First-principles data

TiCuAl₆ intermetallic (P4/mmm), neutral Ti-on-Cu antisite defect, 32-atom cell / GGA-PBEsol / DOS near E_F (about ±0.4 eV): 0.498 states/eV per atom